- tetragonal Ga₁₀PtY₂ (I4/mmm): r2SCAN density 7.25 g/cm³
- orthorhombic Ag₂Sc₂Y (Cmcm): r2SCAN density 5.82 g/cm³